Computed values

Pd8Mn (I4/mmm, tetragonal), ferromagnetic (101) sheets with alternating magnetization by DFT-r2SCAN => total magnetic moment per atom 0.00 Bohr magnetons per atom
NaInO2 (R-3m) by r²SCAN0 => calculated energy gap 4.72 eV; vs experiment: band gap 3.9 eV (powder)
platinum ditelluride (P2_1/c, monoclinic) by r²SCAN+rVV10 => volumetric mass density 10.00 g/cc, mean NN distance 2.662 angstrom, a 4.060 angstrom, b-axis length 6.355 angstrom, cell length c 6.485 angstrom, β (conventional cell) 116.6 °; vs experiment: PtTe2 (moncheite, P-3m1): density 10.16 g/cm³
Ta4AuC2As (P-6m2, hexagonal), +0.8% equibiaxial strain in (0001) by DFT-r2SCAN => total energy per atom referenced to zero strain 2.107 meV per atom, half-trace of the in-plane stress tensor (compression negative) 2.880 GPa
Ta2WSnS8 (Cm, monoclinic), at a pressure of 1 GPa by rev-vdW-DF2 => volume 19.5 Å^3/atom
Pd3Al (Pm-3m) by MACE-MPA-0 (machine-learned potential) => bulk modulus K 148 GPa
LaCuO3 (R-3c, rhombohedral) by MACE-MPA-0 (machine-learned potential) => enthalpy of formation -2.17 eV atom⁻¹
Sc4PtAuAg6 (I4mm) by DFT-PBEsol => lowest zone-centre optic mode frequency (negative when imaginary) 46.86 cm-1